[optB88-vdW//rev-vdW-DF2] CH3NC(CH3)O* + O* → CH3C(O)NCH2* + OH* step on the (0001) surface of Ru (remark: not checked against measurements): reaction energy for separately adsorbed reactants and products = 0.46 eV
[r2SCAN+rVV10//rev-vdW-DF2] dissociation of adsorbed HI into adsorbed H and I on Al-terminated Al3Ta(110) (remark: not checked against measurements): reaction energy for separately adsorbed reactants and products = -1.46 eV
[optB88-vdW//r2SCAN+rVV10] a-HfO2 (6.7 OH/nm²), reaction O-H* + Ru(PhEt)(Et-chd) → O-Ru(PhEt)(Et-chd·H)* (Ru(PhEt)(Et-chd) = (1-ethyl-1,4-cyclohexadiene)(ethylbenzene)ruthenium), 1.19 nm² periodic slab model (remark: not checked against measurements; a structure isn't fully relaxed; one patch of a glass that a learned potential made): reaction energy before product desorption, relative to the separated reactants = -1.10 eV
[r2SCAN+rVV10//rev-vdW-DF2] the reaction CH3C(CH2)CH2* → CH3C(CH)CH2* + H* on Si-terminated Mo3Si(110) (remark: not checked against measurements): reaction energy for separately adsorbed reactants and products = 0.17 eV
[rev-vdW-DF2//r2SCAN+rVV10] amorphous SiO2 with 4.1 OH per nm², reaction [C4H10O2Si]H* + MoCl5 → [C4H10O2Si]MoCl4* + HCl at a full inhibitor layer of butyltrihydroxysilane (bound by Si(nBu)(OH)3 + H* → SiC4H11O2* + H2O; 2.8 per nm²), 1.45 nm² cell (remark: not checked against measurements; one patch of a glass that a learned potential made; the slab has a lower form): reaction energy before product desorption, relative to the separated reactants = -0.38 eV
[optB88-vdW//rev-vdW-DF2] CHOH* → COH* + H* on the Ni/Si-terminated NiSi(010) surface (lattice parameters b < a < c) (remark: not checked against measurements): reaction energy for separately adsorbed reactants and products = 0.32 eV
[optB88-vdW//rev-vdW-DF2] elementary step AlHBr2* → AlBr2* + H* on the Al-terminated (110) surface of γ-TiAl (remark: this method puts whole depositions too far uphill): reaction energy for separately adsorbed reactants and products = -0.42 eV
[RPBE//r2SCAN+rVV10] bare (110) face of molybdenum, reaction Si(nPr)(OMe)3 → SiC5H13O2* + CH2O* + H* (in which further bonds part too; Si(nPr)(OMe)3 = trimethoxy(propyl)silane), 1.12 nm² periodic slab model (remark: not checked against measurements; other bonds change too): adsorbed-product state energy with respect to the isolated reactants (with annealing of the surface) = -0.90 eV
[r2SCAN+rVV10//rev-vdW-DF2] reaction CO* → C* + O* on Si-terminated tetragonal MoSi2(112) (remark: not checked against measurements; the surface itself rearranges): reaction energy for separately adsorbed reactants and products = -0.75 eV
[RPBE//rev-vdW-DF2] elementary step Ir(CH2CHCH2)* → Ir* + CH2CHCH2* on the Si termination of IrSi(011) (cell with b < a < c) (remark: this method puts whole depositions too far uphill): reaction energy for separately adsorbed reactants and products = 0.91 eV
[rev-vdW-DF2] elementary step (CH3)2NNH2* → CH3N(CH3)NH* + H* at the Hf/N-terminated (100) surface of HfN (remark: not checked against measurements; the program warned about an electronic state): reaction energy for separately adsorbed reactants and products = -0.84 eV
[r2SCAN+rVV10//rev-vdW-DF2] Cl-precovered Rh(111) (7.0 × 10¹⁴ Cl cm⁻²): H2* → 2 H*, periodic surface cell of 1.01 square nanometres (remark: not checked against measurements; the slab's lower magnetic state isn't used): reaction energy for separately adsorbed reactants and products = -0.68 eV